DFT results

crystal; case; functional; remark; result
(101)-oriented α-cristobalite SiO₂ with a single-silanol surface concentration of 4.9 × 10¹⁴ cm⁻²; "C atom (in a molecule with no bond to the surface; bonded to 3 H and C; one of 4 alike) of intact adsorbed Pd(acac)2, coverage 0.61 per nm²"; r2SCAN ΔSCF on r2SCAN+rVV10 geometries; not checked against measurements; "core-level C 1s binding-energy shift (relative to C bonded to 3 H and C in gaseous Pd(acac)2) 0.15 eV; initial-state part of the C 1s shift (relative to C bonded to 3 H and C in gaseous Pd(acac)2) 0.71 eV; final-state (screening) part of the C 1s shift (relative to C bonded to 3 H and C in gaseous Pd(acac)2) -0.56 eV"
bare (101̄0) face of GaN; "C atom (bonded to 3 H and C; C-C 1.53 Å; one of 3 alike) of intact adsorbed SiH3(NiPr2), coverage 1.01 per nm²"; r2SCAN ΔSCF on r2SCAN+rVV10 geometries; "not checked against measurements; at best metastable, as a reacted form is lower"; "C 1s XPS chemical shift referenced to the C atom bonded to C and 3 H in the free SiH₃(NiPr₂) molecule 0.24 eV; C 1s chemical shift in the initial-state approximation, referenced to carbon bonded to 3 H and one C in the free SiH₃(NiPr₂) molecule 1.42 eV; C 1s final-state shift vs. C with 3 H and one C as nearest neighbors in SiH₃(NiPr₂) vapor -1.18 eV"
β-Si₃N₄(0001) surface with 6.0 NH₂ and 6.0 NH groups per nm²; "C atom (in C9H24HfN3; bonded to 3 H and N; C-N 1.45 Å) of the adsorbed product of the step N-H* + Hf(NEtMe)4 → N-Hf(NEtMe)3* + HNEtMe, coverage 0.67 per nm²"; PBEsol ΔSCF on r2SCAN+rVV10 geometries; "not checked against measurements; the product may have lower forms"; core-level shift of C 1s, referenced to C bonded to 3 H and N in isolated Hf(NEtMe)4, mean of 4 such atoms -1.30 eV
bare 4H-SiC(112̄0); "C atom (in C2H3O2; bonded to 3 H and C) of reacted acetic acid (split into C2H3O2 (on C and Si) and H (on C)), coverage 0.93 per nm²"; HSE06 ΔSCF on r2SCAN+rVV10 geometries; "not checked against measurements; other products may be lower"; C 1s XPS chemical shift referenced to the C atom bonded to C and 3 H in the free AcOH molecule -1.83 eV